With r2SCAN, we obtain for Sc4PdZn3 intermetallic [P4/mmm] a volume of 18.3 Å3/atom.